First-principles data

DFT-HSE06 run on trigonal NaLiZnSe2 (P3m1) finished: calculated band gap = 2.24 eV
GW (G0W0@HSE06) run on trigonal MgZn3S3Te (P3m1), lattice parameters set to CdZn3S3Te values finished: calculated band gap = 1.63 eV